Crystal & Method & Remark & Result \\
\hline
face-centered cubic Rh (100) on a tetragonal CuGaTe₂ (103) substrate & r2SCAN+rVV10 & this method failed a lab check: work of separation & work of separation (WoS) 3.04 J m-2 \\
inverse perovskite Ti₃InN (111) contact to orthorhombic BiTaO₄ (010) & r2SCAN+rVV10 with HSE06 band edges & this method failed a lab check: a barrier's change between two metals on one substrate & E_c − E_F at the interface 1.11 eV; E_F − E_v at the interface 3.10 eV \\
orthorhombic V₂C (010) on an orthorhombic Pd₃B (110) substrate & r2SCAN+rVV10 & - & work of separation (WoS) 4.51 J m-2; shortest film–substrate distance 1.55 Å; contact potential difference Φ(V₂C) − Φ(Pd₃B) -1.21 eV \\
ZrN on AlSb(001) & r2SCAN with HSE06 band edges & this method failed a lab check: a barrier's change between two contacts on one III–V crystal; this method failed a lab check: a barrier's change between two nitrides or other such compounds on Si or Ge & E_c − E_F at the interface 1.23 eV; E_F − E_v at the interface 0.343 eV \\
Fm-3m TiC(100) on P63/mmc Mg(10-11) & r2SCAN+rVV10 & - & work of separation (WoS) 2.15 J m-2; shortest film–substrate distance 2.15 Å; contact potential difference Φ(TiC) − Φ(Mg) 0.748 eV \\
sillenite-type Bi₁₂GeO₂₀ (100) on a trigonal SiO₂ (011̄1) substrate & r2SCAN+rVV10 with HSE06 band edges & - & valence band offset of Bi₁₂GeO₂₀ with respect to SiO₂ 1.73 eV; conduction band offset of Bi₁₂GeO₂₀ with respect to SiO₂ -2.76 eV \\
hexagonal MoN (101̄0) on a cubic CdS (100) substrate & r2SCAN+rVV10 & this method failed a lab check: work of separation & work of separation (WoS) 1.79 J m-2 \\
cubic HfO₂ (110) on a cubic CdSe (110) substrate & r2SCAN+rVV10 & - & work of separation (WoS) 0.759 J m-2; shortest film–substrate distance 2.25 Å; interface dipole potential -1.65 eV \\
orthorhombic Rb₂PtS₂ (011) on a hexagonal ZnO (101̄0) substrate & r2SCAN+rVV10 & - & work of separation (WoS) 0.714 J m-2; shortest film–substrate distance 2.44 Å; interface dipole potential -2.17 eV \\
t-HfO₂ (001) on a rhombohedral ZnGeO₃ (0001) substrate & r2SCAN+rVV10 & - & work of separation (WoS) 0.838 J m-2; shortest film–substrate distance 1.96 Å; interface dipole potential 0.272 eV \\
Im-3m Li(110) on Cmcm V2B3(111) & r2SCAN+rVV10 & - & work of separation (WoS) 2.33 J m-2; shortest film–substrate distance 2.17 Å; contact potential difference Φ(Li) − Φ(V₂B₃) -1.66 eV \\
tetragonal BaAu₂O₄ (100) on a hexagonal MoTe₂ (0001) substrate & r2SCAN+rVV10 & - & work of separation (WoS) 0.854 J m-2; shortest film–substrate distance 2.00 Å; interface dipole potential -0.0656 eV \\
SiC (111)A [F4̄3m] on a hexagonal Sc₂O₂S (0001) substrate, lattice match 2 & r2SCAN+rVV10 & - & work of separation (WoS) 3.93 J m-2; shortest film–substrate distance 1.71 Å; interface dipole potential -0.0204 eV \\
α-Ti₃SiC₂ (101̄2) contact to cubic ErNiSb (110) & r2SCAN+rVV10 with HSE06 band edges & this method failed a lab check: a barrier's change between two metals on one substrate; 4f levels left out & E_c − E_F at the interface 0.211 eV; E_F − E_v at the interface 0.187 eV \\
PbBi₂Te₄/PtSTe van der Waals heterostructure & HSE06 with r2SCAN's spin-orbit shift & unreliable, as it has next to no gap & calculated energy gap of PtSTe 1.23 eV \\
tetragonal ZrSiSe (001) contact to C54 RuAl₂ (101) & r2SCAN+rVV10 with HSE06 band edges & this method failed a lab check: a barrier's change between two metals on one substrate & E_c − E_F at the interface 0.630 eV; E_F − E_v at the interface -0.0360 eV \\